DFT results

According to r²SCAN, a neutral phosphorus monovacancy (site 2 of 4) in Al3Ga3N2P4 (space group Pm) (24-atom simulation cell) has a mean outward shift of the defect site's first shell of neighbours of -0.191 Å and a largest shift of a host atom of 0.514 Å.

At the GGA-PBEsol level, Ga3Pd2Sr (space group P6/mmm) shows an energy of formation of -0.64 eV/atom.

At the r²SCAN level, palladium on the iridium site in Al4IrYSi2 (space group P4/mmm) (1 out of 4) shows a substitution energy of 1.08 eV.

At the SOGGA11 level, LaMg9Ca2 (space group C2/m) shows a density of states within about 0.4 eV of the Fermi level of 0.674 states/eV per atom.

According to r²SCAN, CoCuLuP2 (space group I-4m2) has a volume of 13.7 Å³/atom.

At the rev-vdW-DF2 level, a neutral tellurium self-interstitial in CsTe4 (space group P21/c) (supercell size: 40 atoms, chemical potential limit: Cs-rich) (remark: doubtful: it includes the strain energy of another functional's geometry) shows a defect formation energy of 1.43 eV.

According to PBEsol+DMFT, NbV5 (space group P2/m) has a largest lasting moment of a d shell in the paramagnet of 0.361 μB, a largest instantaneous moment of a d shell of 1.918 μB and a mass enhancement of the quasiparticles of 1.317.

At the r²SCAN+rVV10 level, a neutral cobalt self-interstitial in Al5CoSc3 (space group Amm2) (36-atom simulation cell) shows a density of states within about 0.4 eV of the Fermi level of 0.494 states/eV per atom.

At the GGA-PBEsol level, Al2Au2MgBa (11-20) (space group P-3m1) (d_slab = 6.7 Å) shows a density of states within about 0.2 eV of the Fermi level of 0.684 states/eV per atom.

According to HSE12s, Hg4CdSe2Te3 (11-20) (space group R3m) (d_slab = 4.5 Å) has an electron affinity of 3.72 eV.

According to r²SCAN, iodine on the sulfur site (site 2 of 2) in Sc6Ge2PS3 (space group P-1) (1 out of 9) has a lattice constant a of 3.805 Å, a lattice constant b of 7.638 Å, a lattice constant c of 8.531 Å, a mean distance from the doped site to its 6 nearest neighbours of 2.906 Å and a change in volume per atom of 2.468 %.

According to PET-OMAD-S (machine-learned potential), Al3Ga2Ag (0 1 0) (space group C2/m) (d_slab = 4.3 Å) has a surface energy of 0.93 J/m2.

At the r²SCAN level, NbAlC2 (11-20) (space group R-3m) (d_slab = 7.8 Å) shows a theoretical band gap of 0.00 eV.

According to HSE06, MoTaO4 (1 0 0) (space group Cmmm) (d_slab = 6.9 Å) has a density of states within about 0.2 eV of the Fermi level of 0.380 states/eV per atom.

According to LDA, Ni6Pd (11-20) (space group R-3m) (d_slab = 5.0 Å) has a theoretical band gap of 0.00 eV.

At the LDA level, NbTa2HfN4 (11-20) (space group P3m1) (d_slab = 6.0 Å) shows a density of states within about 0.2 eV of the Fermi level of 0.590 states/eV per atom.

At the GAM level, phosphorus on the nitrogen site (next to 1 Ge and 3 Si) in SnGe2Si3N8 (space group R-3m) (1 out of 16) (remark: doubtful: it includes the strain energy of another functional's geometry) shows a substitution energy of 1.97 eV.

According to MACE-MPA-0 (machine-learned potential), PdCo3Ti4 (space group R-3m) (remark: without LO-TO splitting) has a top optical phonon of 256 cm-1.

At the r²SCAN+SOC level, HgInAu5AgMg4 (space group P2/m) (remark: doubtful: it includes the strain energy of another functional's geometry) shows an energy of mixing from Mg4Ag6InHg and Mg4Au6InHg in the P2/m structure of -17.76 meV/atom.

At the GGA-PBEsol level, GaInRh2Zr2 (space group Amm2) shows a volume of 17.3 Å³/atom.

At the HSE06 level, Ag3Mg (0001) (space group P63/mmc) (d_slab = 4.7 Å) (remark: doubtful) shows a work function of 4.01 eV.

According to r²SCAN, a neutral niobium monovacancy (site 1 of 3) in Nb4LiO6 (space group Pmmm) (33-atom simulation cell) has a mean outward shift of the defect site's first shell of neighbours of 0.051 Å and a largest shift of a host atom of 0.107 Å.

At the HSE06 level, a neutral rhodium-on-tin antisite in SnPdPtRh (space group Pmmm) (32-atom simulation cell) shows a density of states within about 0.4 eV of the Fermi level of 0.689 states/eV per atom.

At the GGA-PBEsol level, Ir5Mo4Mg (1 1 0) (space group P4/mmm) (d_slab = 3.9 Å) shows a surface energy of 3.12 J/m2.

According to vdW-DF-cx, CuNi4 (1 1 0) (space group I4/m) (d_slab = 7.8 Å) has a net moment of 0.47 μB/atom.

According to r²SCAN, ZnMgRb2F6 (space group P4/mmm) has a theoretical widest gap near the Fermi level of 5.950 eV and a theoretical gap between filled and empty levels of 5.950 eV.

At the r²SCAN+rVV10 level, Pb3O4 (space group P21/c) shows a mean distance from Pb to its 3 nearest neighbours of 2.198 Å.

According to r²SCAN, the (010) surface of LaYIrGa (space group Amm2) (6.2 Å film) has a work function of 3.12 eV.

At the GGA-PBEsol level, a neutral phosphorus self-interstitial in Pt3RuLa2P4 (space group P-4m2) (30-atom supercell, referenced to the pure elements) shows a defect formation energy of 2.00 eV.

According to PBEsol+DMFT, a neutral niobium monovacancy in AlNiCoNb (space group F-43m) (32-atom simulation cell) has a largest lasting moment of a d shell in the paramagnet of 0.421 μB and a largest instantaneous moment of a d shell of 1.736 μB.

At the r²SCAN+D3(BJ)-ATM level, BiMgO3 (11-20) (space group R-3) (d_slab = 5.6 Å) shows an electron affinity of 4.94 eV.

At the sX-LDA level, AlRbSbH (11-20) (space group R3m) (d_slab = 4.4 Å) shows a theoretical smallest direct gap of 1.968 eV.